Computed values

According to SOGGA, potassium hexafluoroaluminate (K<sub>3</sub>AlF<sub>6</sub>) (space group R-3, #148) has a theoretical bandgap of 6.62 eV.

According to HISS, HfWZr<sub>2</sub>Si<sub>4</sub> (space group Pmm2, #25) has a theoretical bandgap of 0.00 eV.

According to B3PW91, Cu2CdSnTe4 (space group I-42m) (-1.2% biaxial strain in the (110) plane) has a theoretical bandgap of 0.92 eV.

At the optPBE-vdW level, Cu2PtNiAl4 (space group Fmm2) shows a theoretical bandgap of 0.00 eV.

According to PBEsol, Al<sub>3</sub>Se<sub>2</sub>S (space group C2/m, #12) (chemically ordered, Immm) has a theoretical bandgap of 0.00 eV.

According to r2SCAN, scheelite-type yttrium orthovanadate (space group I4<sub>1</sub>/a, #88) (under biaxial strain of -1.2% in the (100) plane) has a theoretical bandgap of 3.08 eV. Experiment gives unstrained YVO4 (I41/amd) a band gap of 3.5 eV.

According to BEEF-vdW, orthorhombic ordered HfS0.5Se0.5Te (space group Pmm2) (pressurized to 2 GPa) has a theoretical bandgap of 0.00 eV.

At the HSE06 level, W<sub>3</sub>PtS<sub>6</sub>Se<sub>2</sub> (space group P3m1, #156) shows a theoretical bandgap of 0.00 eV.

At the RS-DDH level, Cs<sub>2</sub>InF<sub>5</sub> (space group P4/mmm, #123) (biaxially strained by +1.5% in the (001) plane, cell otherwise fixed) shows a theoretical bandgap of 9.83 eV.

At the HSE06 level, tetragonal zircon bismuth vanadate (biaxially strained by +1.6% in the (100) plane, cell otherwise fixed) shows a theoretical bandgap of 4.01 eV.

At the HSE06 level, CrPd<sub>5</sub>Cu<sub>2</sub> (space group I4/mmm, #139) (using the CrNi<sub>5</sub>Cu<sub>2</sub> cell parameters) (remark: doubtful: it relaxed to a cell whose proportions differ from the given one's by over 8%) shows a theoretical bandgap of 0.00 eV.

At the LDA level, CBr<sub>2</sub>Se<sub>4</sub> (space group Pna2<sub>1</sub>, #33) shows a theoretical bandgap of 1.35 eV.